Simulation summary

Sn<sub>4</sub>ZnRu<sub>5</sub> (P4/mmm, tetragonal) / r2SCAN meta-GGA / calculated density: 10.96 g/cm³ / energy relative to competing phases: 72 meV per atom / cohesive energy E<sub>c</sub>: 4.66 eV atom⁻¹ / N(E<sub>F</sub>): 0.31 per eV per atom
Ag<sub>3</sub>Nd<sub>2</sub>CsTe<sub>5</sub> (Cmcm, orthorhombic) / r²SCAN+rVV10 / calculated density: 6.55 g/cm³ / energy relative to competing phases: -15 meV per atom
Sc<sub>2</sub>La<sub>2</sub>O (P4/mmm, tetragonal) / r2SCAN meta-GGA / calculated density: 5.27 g/cm³ / energy relative to competing phases: 3 meV per atom / cohesive energy E<sub>c</sub>: 5.03 eV atom⁻¹ / N(E<sub>F</sub>): 0.65 per eV per atom
GaLaTe<sub>2</sub> (Pmc2<sub>1</sub>, orthorhombic) / r²SCAN+rVV10 / calculated density: 6.31 g/cm³ / energy relative to competing phases: 286 meV per atom / cohesive energy E<sub>c</sub>: 4.06 eV atom⁻¹ / N(E<sub>F</sub>): 0.14 per eV per atom
Nb3Sb2Te5 (I-43m) / r²SCAN+rVV10 / calculated density: 8.06 g/cm³ / energy relative to competing phases: -22 meV per atom / cohesive energy E<sub>c</sub>: 4.34 eV atom⁻¹
Pt<sub>32</sub>C (Pm-3m, cubic), spin-paired calculation / r2SCAN meta-GGA / calculated density: 20.84 g/cm³ / cohesive energy E<sub>c</sub>: 5.68 eV atom⁻¹ / N(E<sub>F</sub>): 1.61 per eV per atom
RuTi<sub>12</sub>Zr<sub>3</sub>Ba<sub>16</sub>O<sub>48</sub> (P1, triclinic) / r2SCAN meta-GGA / calculated density: 6.09 g/cm³ / energy relative to competing phases: 3 meV per atom / cohesive energy E<sub>c</sub>: 6.46 eV atom⁻¹
Zn<sub>2</sub>MgSe<sub>3</sub> (Cc, monoclinic) / r²SCAN+rVV10 / calculated density: 4.60 g/cm³ / energy relative to competing phases: 20 meV per atom / cohesive energy E<sub>c</sub>: 3.24 eV atom⁻¹
CrMg<sub>24</sub>Ca<sub>7</sub>O<sub>32</sub> (C2/m, monoclinic) / r²SCAN0 / calculated density: 3.64 g/cm³ / energy relative to competing phases: 105 meV per atom
NiMg<sub>16</sub>Sr<sub>7</sub>P<sub>16</sub> (Cm, monoclinic) / r²SCANh / calculated density: 2.82 g/cm³ / energy relative to competing phases: 63 meV per atom
SnSr<sub>16</sub>Si<sub>7</sub>O<sub>32</sub> (P1, triclinic) / r²SCAN0 / calculated density: 4.68 g/cm³ / energy relative to competing phases: 29 meV per atom
ThSbSe (P4/nmm, tetragonal) / r²SCAN+rVV10 / calculated density: 9.02 g/cm³ / energy relative to competing phases: 26 meV per atom / cohesive energy E<sub>c</sub>: 5.42 eV atom⁻¹ / N(E<sub>F</sub>): 0.43 per eV per atom
CaMg30TiO32 (P4/mmm) / r²SCAN+U / calculated density: 3.63 g/cm³ / energy relative to competing phases: 32 meV per atom
double perovskite MoMgBa<sub>2</sub>O<sub>6</sub> / r2SCAN meta-GGA / calculated density: 6.14 g/cm³ / cohesive energy E<sub>c</sub>: 5.74 eV atom⁻¹
Al<sub>8</sub>Cr<sub>5</sub> (R3m, rhombohedral) / r2SCAN meta-GGA / calculated density: 4.08 g/cm³ / energy relative to competing phases: 164 meV per atom / cohesive energy E<sub>c</sub>: 3.60 eV atom⁻¹ / N(E<sub>F</sub>): 0.28 per eV per atom; vs experiment: density 4.22 g/cm³ (γ, quenched from 1215 C, measured density)
Ga<sub>2</sub>Mg<sub>3</sub>Ge<sub>3</sub> (Pnma, orthorhombic) / r2SCAN meta-GGA / calculated density: 4.61 g/cm³ / energy relative to competing phases: 95 meV per atom / cohesive energy E<sub>c</sub>: 2.91 eV atom⁻¹ / N(E<sub>F</sub>): 0.25 per eV per atom
HfCaTlF<sub>7</sub> (Cmcm, orthorhombic) / r2SCAN meta-GGA / calculated density: 5.69 g/cm³ / energy relative to competing phases: -2 meV per atom / cohesive energy E<sub>c</sub>: 5.41 eV atom⁻¹
Ta<sub>2</sub>Zr<sub>4</sub>C<sub>5</sub> (R-3m, rhombohedral) / r2SCAN meta-GGA / calculated density: 8.94 g/cm³ / energy relative to competing phases: 13 meV per atom / cohesive energy E<sub>c</sub>: 7.88 eV atom⁻¹ / N(E<sub>F</sub>): 0.22 per eV per atom
BiSb<sub>7</sub>Te<sub>12</sub> (C2/m, monoclinic) / r²SCAN+D4 / calculated density: 6.44 g/cm³ / energy relative to competing phases: -3 meV per atom
BeCd<sub>4</sub>Te<sub>5</sub> (R3m, rhombohedral) / r²SCAN+rVV10 / calculated density: 5.66 g/cm³ / energy relative to competing phases: 57 meV per atom / cohesive energy E<sub>c</sub>: 2.62 eV atom⁻¹
ordered K<sub>1.5</sub>Na<sub>0.5</sub>Se (Ibam, orthorhombic) / r²SCAN+rVV10 / calculated density: 2.58 g/cm³ / energy relative to competing phases: 41 meV per atom / cohesive energy E<sub>c</sub>: 2.81 eV atom⁻¹
Ag<sub>8</sub>NbGe<sub>7</sub>Si<sub>8</sub>P<sub>24</sub> (Cm, monoclinic) / r2SCAN meta-GGA / calculated density: 4.16 g/cm³ / energy relative to competing phases: 64 meV per atom / cohesive energy E<sub>c</sub>: 3.73 eV atom⁻¹ / N(E<sub>F</sub>): 0.10 per eV per atom
Ta<sub>2</sub>Pr<sub>2</sub>CaN<sub>6</sub> (I4/mmm, tetragonal) / r2SCAN meta-GGA / calculated density: 7.93 g/cm³ / energy relative to competing phases: 7 meV per atom
FeAl5 (I4/mcm) / r2SCAN meta-GGA / calculated density: 3.37 g/cm³ / energy relative to competing phases: 53 meV per atom / cohesive energy E<sub>c</sub>: 3.87 eV atom⁻¹ / N(E<sub>F</sub>): 0.32 per eV per atom
InMgCuTe<sub>3</sub> (C222<sub>1</sub>, orthorhombic) / r²SCAN+rVV10 / calculated density: 5.22 g/cm³ / energy relative to competing phases: 17 meV per atom / cohesive energy E<sub>c</sub>: 3.22 eV atom⁻¹
MgVSi2O6 (C2/c) / r²SCAN+U / calculated density: 3.41 g/cm³ / energy relative to competing phases: 21 meV per atom
Li<sub>6</sub>Be<sub>3</sub>B<sub>4</sub>O<sub>12</sub> (P-1, triclinic) / r2SCAN meta-GGA / calculated density: 2.37 g/cm³ / energy relative to competing phases: -5 meV per atom / cohesive energy E<sub>c</sub>: 5.82 eV atom⁻¹
Nb5SiB2 (I4/mcm) / r2SCAN meta-GGA / calculated density: 7.52 g/cm³ / energy relative to competing phases: -25 meV per atom / cohesive energy E<sub>c</sub>: 6.88 eV atom⁻¹ / N(E<sub>F</sub>): 0.37 per eV per atom
In<sub>32</sub>B (Pm-3m, cubic), spin-paired calculation / r2SCAN meta-GGA / calculated density: 7.20 g/cm³ / cohesive energy E<sub>c</sub>: 2.45 eV atom⁻¹ / N(E<sub>F</sub>): 0.395 per eV per atom
In<sub>2</sub>Ag<sub>2</sub>SiS<sub>6</sub> (Cc, monoclinic) / r2SCAN meta-GGA / calculated density: 4.34 g/cm³ / energy relative to competing phases: -8 meV per atom / cohesive energy E<sub>c</sub>: 3.63 eV atom⁻¹; vs experiment: density 4.443 g/cm³ (monoclinic, X-ray density)
Li<sub>2</sub>KBO<sub>3</sub> (Pmmn, orthorhombic) / r2SCAN meta-GGA / calculated density: 2.26 g/cm³ / energy relative to competing phases: 14 meV per atom / cohesive energy E<sub>c</sub>: 4.99 eV atom⁻¹; vs experiment: Li2KBO3 (Pnma): density 2.2 g/cm³ (single crystal, directly measured density)
Co<sub>16</sub>WTi<sub>7</sub>Ge<sub>8</sub> (Fm-3m, cubic) / r2SCAN meta-GGA / calculated density: 8.62 g/cm³ / energy relative to competing phases: 18 meV per atom / cohesive energy E<sub>c</sub>: 5.04 eV atom⁻¹ / N(E<sub>F</sub>): 0.15 per eV per atom